Calculated properties

## RhPt2Cu8 (space group C2/m)
r2SCAN+rVV10 results
remark: doubtful: it includes the strain energy of another functional's geometry
enthalpy of formation: -0.06 eV atom⁻¹

## Na2CdSTe (space group P3m1), (11-20)-oriented surface, 11.4 Å slab
GGA-PBEsol results
electron affinity (EA): 3.07 eV

## Mn4FePtNi4 (space group P4/m), (110) surface, 18.8 Å film
GGA-PBEsol results
work function: 4.01 eV

## BaIn4Sb2 (space group C2/m), neutral Sb interstitial, 28-atom cell, from the pure elements
PET-OMAD-S (machine-learned potential) results
ΔE_f: 0.52 eV